We ran r2SCAN on InPt2Ti [Pmmn, orthorhombic] and found that its absorption of a small sphere in water (400 to 700 nm) is 12 μm²/μm³ and its absorption of a small sphere in water (700 to 1350 nm) is 4.8 μm²/μm³. We ran r2SCAN on CaRu2SiP [I4mm] and found that its absorption of a small sphere in water (400 to 700 nm) is 17 μm²/μm³ and its absorption of a small sphere in water (700 to 1350 nm) is 8.0 μm²/μm³. We ran r2SCAN on KPt5 [P6/mmm, hexagonal] and found that its absorption of a small sphere in water (400 to 700 nm) is 15 μm²/μm³ and its absorption of a small sphere in water (700 to 1350 nm) is 3.8 μm²/μm³. When AgPt3Sb4Sr2 [P-4m2, tetragonal] is calculated with r2SCAN, the absorption of a small sphere in water (400 to 700 nm) is 22 μm²/μm³ and the absorption of a small sphere in water (700 to 1350 nm) is 7.0 μm²/μm³. When KAuSn3 [I4mm] is calculated with r2SCAN, the absorption of a small sphere in water (400 to 700 nm) is 16 μm²/μm³ and the absorption of a small sphere in water (700 to 1350 nm) is 5.9 μm²/μm³. We ran r2SCAN on Er2Mn3Si5 [P4/mnc, tetragonal] and found that its absorption of a small sphere in water (400 to 700 nm) is 12 μm²/μm³ and its absorption of a small sphere in water (700 to 1350 nm) is 4.8 μm²/μm³. We ran r2SCAN on Bi2Pd3 [Ibam, orthorhombic] and found that its absorption of a small sphere in water (400 to 700 nm) is 16 μm²/μm³ and its absorption of a small sphere in water (700 to 1350 nm) is 4.3 μm²/μm³. When CaGaNi4 [Cmmm, orthorhombic] is calculated with r2SCAN, the absorption of a small sphere in water (400 to 700 nm) is 20 μm²/μm³ and the absorption of a small sphere in water (700 to 1350 nm) is 5.0 μm²/μm³.